triclinic ScSeS(100) surface (P$\bar{1}$), 3.7 Å film by DFT (PBEsol) -> conduction band minimum below the vacuum level 4.51 eV
monoclinic UB$_{2}$O$_{6}$ (uranyl metaborate) (C2), two-dimensional (2D) nanosheet, 1 layer by LDA+U+SOC -> conduction band minimum below the vacuum level 4.75 eV